Calculations on BBa3Br3O3 (P-1, no. 2) with hybrid DFT (HSE06) yield a calculated smallest direct gap of 5.54 eV and a calculated Eg (with SOC) of 5.50 eV.
With hybrid DFT (HSE06), we obtain for tetragonal H2O4PRb a calculated smallest direct gap of 7.35 eV and a calculated Eg (with SOC) of 7.32 eV.
With hybrid DFT (HSE06), we obtain for ordered CsI0.25Br0.75 (Cmmm, no. 65) a calculated smallest direct gap of 5.11 eV, a calculated Eg (with SOC) of 4.83 eV and a calculated direct band gap with SOC of 4.83 eV.
Calculations on F8Na6V (Fm-3m, no. 225) with hybrid DFT (HSE06) yield a calculated smallest direct gap of 3.17 eV.
Calculations on Ca2O18Ru7 (P-1, no. 2) with hybrid DFT (HSE06) yield a calculated smallest direct gap of 1.21 eV.
Calculations on BiSb (R3m) with hybrid DFT (HSE06) yield a calculated smallest direct gap of 0.45 eV and a calculated Eg (with SOC) of 0.00 eV.
With hybrid DFT (HSE06), we obtain for CsF3Rb (Cm, no. 8) a calculated smallest direct gap of 3.23 eV.
With hybrid DFT (HSE06), we obtain for SrCu2F8 (I422) a calculated smallest direct gap of 4.10 eV and a calculated Eg (with SOC) of 3.95 eV.
With hybrid DFT (HSE06), we obtain for Ba2InIrO6 (C2/m, no. 12) a calculated smallest direct gap of 1.23 eV.
Calculations on LiDyTe2 (P-3m1) with r²SCAN+rVV10 (remark: 4f levels left out) yield a calculated smallest direct gap of 1.98 eV, a calculated Eg (with SOC) of 0.86 eV and a calculated direct band gap with SOC of 1.76 eV.
With hybrid DFT (HSE06), we obtain for PaScTe4 (C2/m, no. 12) a calculated smallest direct gap of 1.48 eV, a calculated Eg (with SOC) of 1.23 eV and a calculated direct band gap with SOC of 1.34 eV.
Calculations on Ag2GaS4Sc (I-4, no. 82) with hybrid DFT (HSE06) yield a calculated smallest direct gap of 3.11 eV and a calculated Eg (with SOC) of 2.96 eV.
With hybrid DFT (HSE06), we obtain for O12S3SnZn (R3c, no. 161) a calculated smallest direct gap of 4.59 eV, a calculated Eg (with SOC) of 4.59 eV and a calculated direct band gap with SOC of 4.59 eV.
With hybrid DFT (HSE06), we obtain for Se3Zr (Cmcm, no. 63) a calculated smallest direct gap of 1.26 eV and a calculated Eg (with SOC) of 0.95 eV. Experimentally, Se3Zr (Se3Zr type, P21/m) has an optical gap of 1.25 eV.
Calculations on Ag2AsLiO4 (I-4, no. 82) with hybrid DFT (HSE06) yield a calculated smallest direct gap of 2.65 eV and a calculated Eg (with SOC) of 2.29 eV.
With hybrid DFT (HSE06), we obtain for AcCsO4Ti (P2_1/m, no. 11) a calculated smallest direct gap of 5.71 eV, a calculated Eg (with SOC) of 5.53 eV and a calculated direct band gap with SOC of 5.71 eV.